B3 beryllium sulfide, +0.8% uniaxial strain parallel to [111] / LDA / calculated minimum direct band gap: 5.424 eV